First-principles data

When the Zr-Zr pair (Zr_Sc–Zr_Sc) in bixbyite scandium oxide (in its lowest form at each charge) is calculated with DFT-HSE06 (remark: the supercell may bias an open shell's anisotropy; not checked against measurements), the lowest diagonal component of the elastic dipole tensor in its principal axes, for charge state -1 and a Fermi level at the valence band edge (positive if it swells the crystal) is 6.8 eV, the median eigenvalue of Pij for q = -1 and EF = Ev (positive = lattice expansion) is 9.9 eV and the elastic dipole tensor, max. principal value (q = -1, EF at VBM, > 0 for expansion) is 12.1 eV. We ran DFT-r2SCAN on the N-S pair (N_C–S_C) in 4H-silicon carbide (in its lowest form at each charge) (remark: not checked against measurements) and found that its lowest diagonal component of the elastic dipole tensor in its principal axes, for charge state +1 and a Fermi level at the valence band edge (positive if it swells the crystal) is 4.6 eV, its median eigenvalue of Pij for q = +1 and EF = Ev (positive = lattice expansion) is 13.1 eV and its elastic dipole tensor, max. principal value (q = +1, EF at VBM, > 0 for expansion) is 21.3 eV. We ran DD-r2SCAN on Mn on the In site in ZB indium phosphide (in its lowest form at each charge) and found that its P_min (q = 0), lowest principal value of the elastic dipole tensor Pij (P > 0 for expansion) is -6.3 eV, its median of the three elastic dipole tensor eigenvalues for the defect with charge 0 (positive when the crystal tends to expand) is -2.3 eV and its largest principal value of the elastic dipole tensor in charge state 0 (positive for lattice expansion) is -2.3 eV. We ran DFT-r2SCAN on the Cl-Mg pair (Cl_O–Mg_Zr) in monoclinic zirconia (P21/c) (in its lowest form at each charge) (remark: not checked against measurements) and found that its lowest diagonal component of the elastic dipole tensor in its principal axes, for charge state -1 and a Fermi level at the valence band edge (positive if it swells the crystal) is 0.0 eV, its median eigenvalue of Pij for q = -1 and EF = Ev (positive = lattice expansion) is 12.2 eV and its elastic dipole tensor, max. principal value (q = -1, EF at VBM, > 0 for expansion) is 15.8 eV.